Simulation summary

compound & symmetry & case & theory & volume [Å³ per atom] \\
\hline
Ge2NiPd & #31 & +2.25% equibiaxial strain in (001) & r2SCAN meta-GGA & 15.1 \\